DFT results

formula & space group & system & lab value & method & result \\
\hline
Pd/Ag(111) with an interlayer of Rh and −1.5% strain on the slab & - & - & - & RPBE & center of the d band -1.87 eV \\
LaNiAl & P-62m & (10-10) surface, no spin & - & DFT (r2SCAN) & work function Φ 2.43 eV \\
SnY$_3$C & Pm$\bar{3}$m & - & - & DFT (r2SCAN) & mean atomic volume 23.4 Å3/atom \\
Na$_2$SO$_3$ & P$\bar{3}$ & - & density 2.633 g/cm³ (288 K), cohesive energy 2364 kJ/mol (enthalpy of atomisation at 298.15 K) & DFT (r2SCAN) & calculated density 2.69 g/cm^3; signed distance to the hull of all other phases (positive above) 69 meV per atom; atomisation energy per atom 4.08 eV atom⁻¹ \\
delafossite CoCuO$_2$(01$\bar{1}$2) slab & R$\bar{3}$m & - & - & the study of adsorption in HSE06+D4 (starting from r2SCAN's structures) & ΔE$_{ads}$(CO) at the HSE06-D4 level -1.02 eV \\
Be$_3$RaO$_4$ & P1 & - & - & r2SCAN+rVV10 & formation energy -2.86 eV atom⁻¹ \\
Al$_4$CeC$_4$ & I4/m & - & - & DFT (r2SCAN) & mean atomic volume 12.3 Å3/atom \\
magnesium-doped GaAs containing 15 mol% GaP, with a dopant concentration of 10^19.24 cm⁻³, after growth in 10^−2 bar of hydrogen at 1000 °C and anion share 0.8 followed by annealing at 500 °C & - & - & - & r2SCAN & log₁₀(p/cm⁻³) 19.23; acceptor level E$_A$ 0.0235 eV; dopant chemical potential relative to saturation -0.339 eV \\